| Compound | Symmetry | System | Theory | Result |
|---|---|---|---|---|
| Ga11Si36C36SbN12 | Cm | - | r2SCAN meta-GGA | net magnetization 0.00 μB/atom |
| InAl₂N₃ | No. 36 | - | r2SCAN meta-GGA | shear modulus 104 GPa; modulus of elasticity 262 GPa |
| Ni₄GaGe | No. 26 | - | r2SCAN meta-GGA | volume 11.4 Å³/atom |
| Mg₇Ge₉O₂₄ | No. 146 | no spin | r²SCAN+U | volume 9.9 Å³/atom |
| MoIn₃Al₈Sb₁₂ (11̄1) | No. 1 | - | r2SCAN meta-GGA | surface formation energy 0.65 J/m² |
| Mn₈Ni₉Al₁₈Bi (111) | No. 12 | - | r2SCAN meta-GGA | vacuum work function 4.29 eV |
| Hf₂ZrIrN | No. 63 | - | r²SCAN+rVV10 | calculated VBM–CBM gap 0.00 eV |
| Sc4NiIr2 | R-3m | - | r2SCAN meta-GGA | density ρ 8.08 g/cm3; energy above the lowest-energy combination of other phases -9 meV per atom; atomisation energy per atom 5.83 eV atom⁻¹; N(EF) 0.51 per eV per atom |